Computed values

| Formula | Method | Depth of the first electron [eV] | Correlation energy U [eV] |
|---|---|---|---|
| complex of strontium and an adjacent fourfold-coordinated vacancy in HfO₂ with Δμ(O) set to −3 eV | r2SCAN (Freysoldt) | 1.55 | 0.669 |